First-principles data

The (0001) surface of rhombohedral Bi [R-3m] (15.5 Å film) was studied in PBE+D3(BJ) (remark: doubtful: it includes the strain energy of another functional's geometry), where its surface energy equals 0.44 J/m2. In experiments on Bi (phase not stated), the mean surface energy is 0.501 J/m² (509 to 518 K).
Within r²SCAN, the C2 Cr1 Ti1 (11-20) surface [#166] (5.9 Å thick film) is found to have a surface energy of 2.94 J/m2.
Within PBE, the Cu1 Os1 Zr2 (110) surface [#123] (9.2 Å thick film) is found to have a surface energy of 1.60 J/m2.
the Al1 B3 Cr1 (010) surface [#8] (4.4 Å thick film) was studied in PET-OMat-S (machine-learned potential), where its surface energy equals 2.32 J/m2.
The (111) surface of Ni [Fm-3m] (10.0 Å film) was studied in SevenNet-l3i5 (machine-learned potential), where its surface energy equals 1.95 J/m2. Experiment gives Ni (Fm-3m) a mean surface energy of 2.28 J/m².
Within SevenNet-l3i5+D3(BJ) (machine-learned potential), the fluorite-type SrCl₂ (110) surface [#225] (7.3 Å thick film) is found to have a surface energy of 0.40 J/m2.
the Bi1 Ga2 Sb1 (11-20) surface [#160] (11.2 Å thick film) was studied in PBE+D3 (remark: doubtful: it includes the strain energy of another functional's geometry), where its surface energy equals 0.54 J/m2.
Within PET-OMat-S (machine-learned potential), the Al1 Cu1 (11-20) surface [#187] (6.9 Å thick film) is found to have a surface energy of 1.17 J/m2.
Within PBE, the (11-20) surface of PbSnSeTe [R3m] (4.5 Å film) is found to have a surface energy of 0.15 J/m2.
the wurtzite GaAs (11-20) surface [#186] (6.0 Å thick film) was studied in MACE-MPA-0 (machine-learned potential), where its surface energy equals 0.51 J/m2. Experimentally, GaAs (zinc-blende, F-43m) has a surface energy of 0.86 J/m² ((110) face).
the B2 ScRu (110) surface [#221] (18.2 Å thick film) was studied in optB86b-vdW (remark: doubtful: it includes the strain energy of another functional's geometry), where its surface energy equals 2.18 J/m2.
Within PBE, the (101) surface of NaGaSe2 [I4/mcm] (7.4 Å film) is found to have a surface energy of 0.40 J/m2.